First-principles data

* ErCu2ScTe4 (P2/m): r2SCAN+rVV10 average volume per atom 26.4 Å^3/atom